Computed values

rutile-type RuO2, -3.6% biaxial strain in the (001) plane by DFT-PBEsol => lattice parameter a 4.302 angstrom, unit-cell parameter c 3.173 angstrom, ρ 7.527 g/cm^3, average nearest-neighbor distance 1.887 angstrom, minimum first-shell distance around Ru 1.887 angstrom, d_max from Ru to its first coordination shell 1.962 angstrom [measured: unstrained RuO2 (P42/mnm): density 7.05 g/cm³; unstrained RuO2 (tetragonal, P42/mnm): a = 4.51, c = 3.11 Å]
rhombohedral ordered Sn0.5Ge0.5Te [R-3m] by DFT-PBE (remark: doubtful: the gap is so narrow that the bands may be crossed or inverted) => calculated minimum direct band gap 0.159 eV
orthorhombic AlCuRh [Fmmm] by DFT-PBE (remark: doubtful) => lattice parameter a 4.908 angstrom
HfZrNbN3 [Imm2], +2% uniaxial strain along [100] by DFT-PBEsol => cell volume per atom 11 Å³ per atom